Calculated properties

1. amorphous HfO2 with 6.7 OH per nm², inhibitor layer of pyrrole (bound by pyrrole + OH* → C4H4N* + H2O), 1.19 nm² cell: HSE06-D3(BJ)//r2SCAN+rVV10 (remark: r2SCAN+rVV10 missed its lab check on layers' densities and losses; one patch of a glass that a learned potential made) reaction energy per molecule for raising the grafting density from 0 to 0.8 nm⁻² 0.02 eV, reaction energy per molecule for raising the grafting density from 0.8 to 1.7 nm⁻² 0.41 eV, reaction energy per molecule for raising the grafting density from 1.7 to 2.5 nm⁻² 0.53 eV
2. MgO (Fm-3m), C on O's site, in its lowest form at each charge: hybrid DFT (HSE06) (remark: the supercell may bias an open shell's anisotropy; not checked against measurements) (-1/-2) charge transition level above the VBM at -1.5% hydrostatic volume change 4.950 eV, (-1/-2) charge transition level above the VBM at +1.5% hydrostatic volume change 4.758 eV, (-1/-2) transition level above the valence band maximum under -2% biaxial (001) in-plane strain, for the lowest-energy orientation 4.961 eV, (-1/-2) transition level above the valence band maximum under +2% biaxial (001) in-plane strain, for the lowest-energy orientation 4.636 eV, ε(-1/-2) − E_VBM for the lowest-energy orientation under [110] uniaxial stress at -1% strain 4.887 eV, ε(-1/-2) − E_VBM for the lowest-energy orientation under [110] uniaxial stress at +1% strain 4.788 eV
3. asymmetrical tilt boundary (-5 9 -4)/(-18 7 11) in face-centered cubic copper, tilt axis [111], misorientation 56.4°: DFT-PBEsol (remark: not checked against measurements; a lower structure may exist; sensitive to the k-points; may depend on the cell's size) interfacial energy of the grain boundary 0.88 J/m2
4. amorphous SiO2 surface bearing 4.1 Si-CH3 groups per square nanometer, etch step (*O)3Si(CH3) + H2O(g) → (*O)2Si(CH3)(OH) + *OH (H2O breaking the Si-O back bond), Si site with initial Si-O bond lengths of 1.61, 1.64 and 1.66 Å and Si-C of 1.84 Å, cleavage of the 1.66 Å bond, 1.45 nm² surface cell: r2SCAN+rVV10 (remark: one patch of a glass that a learned potential made; one site of one small amorphous model) zero-point vibrational energy (ZPVE) correction to the barrier height from the adsorbed state -0.08 eV, zero-point energy correction to the TS energy with respect to the isolated reactants -0.02 eV, ZPE correction to the reactant adsorption energy 0.06 eV
5. AlB2-type ScB2 (P6/mmm), r2SCAN structure: DFT (r2SCAN) ballistic conductance per unit area across the (0001) plane 0.643 ×10¹⁵ S/m², ballistic conductance per unit area across the (10-10) plane 0.732 ×10¹⁵ S/m², ballistic conductance per unit area across the (11-20) plane 0.728 ×10¹⁵ S/m², ballistic conductance per unit area across the (10-11) plane 0.709 ×10¹⁵ S/m²
6. Si (Fd-3m), ordered alloy with Sn on 1 of 8 Si sites, neutral Si7Sn cell of symmetry P-43m, in shear on (111) along [11-2], other stresses relaxed: HSE06 on r2SCAN geometries (remark: not checked against measurements; a rough estimate, from a coarse k-mesh; earlier instabilities weren't tested) τ_ideal (est. at r2SCAN γ_peak) 7.64 GPa
7. amorphous In-Ga-Zn oxide (In:Ga:Zn = 4:1:1), H atom (neighbours Ga at 1.62 Å (which has 4 O), In at 2.17 Å (5 O); nearest O at 2.40 and 2.44 Å) at an O vacancy holding two H (charge 0; as two H on metals; the missing O was bonded to 3 In and 1 Ga; nearest metals In at 2.2 Å, In at 2.2 Å, In at 2.2 Å, Ga at 2.3 Å and In at 3.1 Å): HSE06 on r2SCAN geometries (remark: such values missed their lab check, which had only other elements; a learned potential made the glass) ²H quadrupolar coupling constant (C_Q) 0.079 MHz, EFG tensor asymmetry 0.03
8. gas-phase reaction In(dmap) → In + dmap, dmap: 1-dimethylamino-2-propoxo: a collision-limit estimate on ωB97M-V//PBE0-D3(BJ) (remark: not checked against measurements; spin-orbit coupling is treated only roughly) log10 of an upper bound on the high-pressure rate constant in s⁻¹ at 200 °C -23.9, log10 of an upper bound on the high-pressure rate constant in s⁻¹ at 300 °C -16.8, log10 of an upper bound on the high-pressure rate constant in s⁻¹ at 400 °C -11.8
9. second intermediate for Si-N bond breaking in silicon nitride wet etching (cluster model Si(OH)3-NHSiH3, aqueous, H2O attack assisted by H3PO4), 3 further explicit waters, etchant at 1 mol/L, associative path; at this point: adduct: B3LYP-D4/C-PCM Si–N(leaving group) distance 2.004 Å
10. InGaZnO4 in a low-density amorphous state at 4.75 g/cm³, O atom (bonded to 1 In, 2 Ga and 1 Zn at 1.83 to 2.35 Å), undefected host, quenched structure no. 7: r2SCAN with semicore states (remark: such values missed their lab check; a learned potential made the glass) NQCC C_Q for ¹⁷O -3.78 MHz
11. reaction Ta(N(CH3)2)2(NH)* → Ta(N(CH3)2)2* + NH* on N-terminated ε-TaN(10-11): harmonic transition-state theory on rev-vdW-DF2 (remark: this method missed its lab check on barriers; the saddle has no imaginary mode on a rigid slab; the barrier may be too low, as DFT didn't follow the whole path) log10(kf/s⁻¹) at 200 °C 0.0, log10(kf/s⁻¹) at 300 °C 2.3, log10(kf/s⁻¹) at 400 °C 3.9, 300 °C reverse rate constant per site at unit coverages, log10(k/s⁻¹) 6.2
12. dissociative electron attachment to gas-phase Ru(O2CH)2 producing Ru(O2CH)⁻ and O2CH: PBE0-D3(BJ)//ωB97X-D3(BJ) (remark: not checked against measurements) thermodynamic threshold (T = 0 K) 3.30 eV
13. free pair of neutral potassium atoms, lowest-energy electronic solution found, vs. two non-interacting atoms: scalar-relativistic PBE0 (remark: not checked against measurements) interaction energy ΔE_int at 1.1 Å 69.64 eV, interaction energy ΔE_int at 1.2 Å 50.58 eV, interaction energy ΔE_int at 1.3 Å 36.73 eV, interaction energy ΔE_int at 1.4 Å 26.81 eV, interaction energy ΔE_int at 1.5 Å 19.53 eV, interaction energy ΔE_int at 1.6 Å 14.17 eV
14. amorphous MoO3 with 4.1 OH per nm² (a model of molybdenum's native oxide), full inhibitor layer of ethanol (bound by EtOH + OH* → C2H5O* + H2O), 1.46 nm² cell, 3.4 molecules per nm²: rev-vdW-DF2//r2SCAN+rVV10 (remark: r2SCAN+rVV10 missed its lab check on layers' densities and losses; one patch of a glass that a learned potential made) mean per-molecule reaction energy (ΔE) -0.13 eV, reaction energy of putting back the most weakly held molecule -0.07 eV
15. gaseous GeMe(OMe)3, name: trimethoxy(methyl)germane: binary-encounter-Bethe (BEB) theory on Hartree-Fock orbitals with an ωB97M-V threshold (remark: not checked against measurements) maximum total ionisation cross section by electron impact 18.1 Å², electron energy at the ionization cross section maximum 84 eV
16. reaction CNH* → CN* + H* on Al/Ni-terminated NiAl(110) precovered with 6.4 CN per nm², A = 0.94 nm²: optB88-vdW//rev-vdW-DF2 (remark: not checked against measurements; the layer rearranges into a higher form than its reference, and a lower one may exist) reaction energy relative to isolated adsorbed species, without coadsorbate interactions 0.23 eV
17. elementary step SiBr3* + * → SiBr2* + Br* on Mo3Si(110) with Si termination: RPBE//rev-vdW-DF2 (remark: not checked against measurements) reaction energy relative to isolated adsorbed species, without coadsorbate interactions -0.02 eV
18. aqueous Ge–Si oxidation reaction between H2O2 and the GeH2(SiH3)–SiH3 molecular cluster model of SiGe, 3 extra explicit H2O, [etchant] = 1 M, one-step oxidation, not the lowest path found: LC-ωPBE-D3(BJ)/SMD//B3LYP-D4 (remark: this method missed its lab check; ωB97M-V's barriers for Ge and SiGe are far above those from measured etch rates) overall free-energy barrier ΔG‡ (25 °C, largest climb from the reactants or any earlier minimum) 161.7 kJ/mol
19. amorphous oxide with a metal composition of In:Ga:Zn = 1:3:6, O atom (neighbours Zn at 1.93 Å (which has 4 O), Zn at 2.03 Å (4 O), In at 2.17 Å (5 O), In at 2.29 Å (4 O); 2.9 Å from the defect) at an O vacancy (charge +1; the missing O was bonded to 1 In and 2 Zn; nearest metals In at 2.0 Å, Zn at 2.5 Å, Zn at 2.9 Å, Zn at 2.9 Å and Zn at 3.0 Å): LAK on r2SCAN geometries (remark: a learned potential made the glass; it may ionize in a larger cell; this form is never the stable one in HSE06) s-like net spin within the atom's PAW radius 0.008 electrons, p-electron spin moment of the atom within its PAW sphere 0.037 electrons
20. bare Ru(0001) vs. a-HfO2 (6.7 OH/nm²), initial uptake of HfCl4 after the inhibitor thiophene (100 Pa; a full layer wherever it stays), precursor gas at 10 Pa: transition-state theory on rev-vdW-DF2//r2SCAN+rVV10 (no better than guessing on published processes) (remark: this method missed its lab check on sticking probabilities; first steps on ideal surfaces, not a film's selectivity; one patch of a glass that a learned potential made; the limits are for a further step that takes 1 s or no time; this approach missed its lab check on selectivity; uptake on HfO2 may be too high; uptake on Ru(0001) is rough) lower bound on the base-10 logarithm of the uptake rate on Ru(0001) relative to HfO2 at 150 °C -8.0, lower bound on the base-10 logarithm of the uptake rate on Ru(0001) relative to HfO2 at 250 °C -9.7, lower bound on the base-10 logarithm of the uptake rate on Ru(0001) relative to HfO2 at 350 °C -10.9, upper bound on log10 of the uptake-rate ratio, Ru(0001) to HfO2, at 150 °C 0.0, upper bound on log10 of the uptake-rate ratio, Ru(0001) to HfO2, at 250 °C 0.0, upper bound on log10 of the uptake-rate ratio, Ru(0001) to HfO2, at 350 °C -0.2
21. wurtzite Al0.83Sc0.17N with Gd on 16.7% of the cation sites, stress-free, one quasi-random Al32Sc8Gd8N48 cell, lowest unconstrained path found for polarization reversal in 48 formula units: r2SCAN+rVV10 (remark: not checked against measurements) ferroelectric switching barrier 43.6 meV per formula unit
22. gaseous GaBr3(PMe3), name: tribromo(trimethylphosphine)gallium: binary-encounter-Bethe (BEB) theory on Hartree-Fock orbitals with an ωB97M-V threshold (remark: not checked against measurements) total electron ionization cross section at 70 eV 25.8 Å², total electron ionization cross section at 100 eV 24.6 Å², total electron ionization cross section at 200 eV 19.0 Å², total electron ionization cross section at 500 eV 11.0 Å², total electron ionization cross section at 1000 eV 6.67 Å²
23. zirconium disilicide (Cmcm, orthorhombic): DFT (r2SCAN) (remark: not checked against measurements) Schottky disorder energy per formula unit, well-separated vacancies 3.30 eV, formation energy of a well-separated antisite pair 5.91 eV, Zr Frenkel defect formation energy per pair, non-interacting limit 7.36 eV, Si Frenkel defect formation energy per pair, non-interacting limit 4.00 eV
24. the reaction Ru(CH2CHCHCH2)(PhEt)* + O* → Ru(CH2CHCHCH)(PhEt)* + OH* on Ru(10-15), PhEt: ethylbenzene: RPBE//rev-vdW-DF2 (remark: this method puts whole depositions too far uphill) reaction energy relative to isolated adsorbed species, without coadsorbate interactions -0.87 eV